Computed values

Cs2FI (P4/mbm) / PBEsol / mean atomic volume: 39.2 Å³ per atom
silver hydrogen fluoride (10-10) surface (R-3m), thickness t = 8.9 Å / LDA / EA: 5.97 eV
LiCuO2 (C2/m), (100) surface, 5.0 Å film / PBEsol / ionisation energy: 6.13 eV
C54 titanium disilicide (001) surface (Fddd), thickness t = 12.7 Å / AM05 / work function: 3.42 eV; vs observed: TiSi2 (Fddd): work function 4 eV (approximate mid-value of reported values)
TaW2Si6 (tantalum tungsten silicide) (Fmmm), (001) surface plane, thickness t = 20.7 Å / PBE / mean distance to the closest neighbouring atom: 2.602 Å / extent of the slab's atomic coordinates along the surface normal: 18.56 Å / minimum interatomic distance: 2.518 Å
LiAgTa2O6 (lithium silver tantalum oxide) (R3), neutral tantalum vacancy defect (site 2 of 2), pure-element reservoirs, 40-atom supercell / PBEsol / defect formation energy: 13.17 eV
cubic cesium lead trichloride (Pm-3m) / PBEsol / calculated electronic band gap: 1.83 eV
Ta2NbN3 (tantalum niobium nitride) (P-62m) / PBEsol / mean atomic volume: 11.2 Å³ per atom